MgZrIrGa [F-43m] by SG4 (remark: doubtful) → static εr 35.4
rhombohedral CaPdBi₂O₆ [R3, No. 146], in the unit cell of SrPdBi₂O₆ by DFT (PBEsol) (remark: doubtful) → static εr 34.0
trigonal Ag₂InScO₄ [P-3m1, No. 164] by DFT (PBEsol) → static εr 11.3
rhombohedral AgCNS [R3m, No. 160], uniaxial strain ε = +1.5% along [1-100] by DFT (PBEsol) → static εr 5.7
cubic MgTiRhIn [F-43m, No. 216], in the unit cell of MgTiRhAl by DFT (PBEsol) → static εr 34.7
rhombohedral RbKBaSrCl₆ [R3, No. 146] by r2SCAN meta-GGA → static εr 5.5
orthorhombic Li₂H₄O₂BrI [Pmm2, No. 25], uniaxial strain ε = -0.5% along [001] by DFT (PBEsol) (remark: doubtful: two programs disagree under PBEsol) → static εr 11.8
orthorhombic K₂MgH₃F [Immm, No. 71], under 1.5 GPa by DFT (PBEsol) → static εr 7.0
CsRbNa2Ti2O6 [Amm2] by DFT (PBEsol) → static εr 11.2
monoclinic Zn₆S₂Te₃Se [Cm, No. 8] by r2SCAN meta-GGA (remark: doubtful) → static εr 10.4
CsO [Cmce] by r2SCAN meta-GGA → static εr 8.6
rhombohedral KBiTeSe [R3m, No. 160] by DFT (PBEsol) → static εr 29.9
cubic MgTiRhAl [F-43m, No. 216] by DFT (PBEsol) → static εr 42.1
monoclinic SrZnPtO₄ [P2/m, No. 10] by r²SCAN+D3(BJ) → static εr 10.7
rhombohedral CaBi₂HfO₆ [R3, No. 146] by DFT (PBEsol) → static εr 37.3
cubic TlRbSe [F-43m, No. 216] by DFT (PBEsol) → static εr 10.9